{"compound": "am-InGaZnO4", "system": "O atom (bonded to 2 In and 1 Ga; 2.98 Å from the defect) at an O vacancy holding one H (charge -1; as H on metal; the missing O was bonded to 1 In, 1 Ga and 1 Zn; nearest metals In at 1.5 Å, Ga at 1.6 Å, Ga at 2.6 Å, Ga at 3.5 Å and Ga at 3.6 Å)", "method": "r2SCAN", "remark": "not checked against measurements; a learned potential made the glass; the structure isn't a minimum in HSE06; metals trap two of the electrons, and in HSE06 such forms are almost never as stable as charge +1; without the cell's charged background, about 0.2 eV higher per unit of positive charge; with the core hole its sign may differ", "initial-state chemical shift of the O 1s binding energy from its mean in the defect-free film [eV]": 0.01, "O 1s binding energy shift in the initial-state approximation, relative to the same atom without the defect [eV]": 0.07}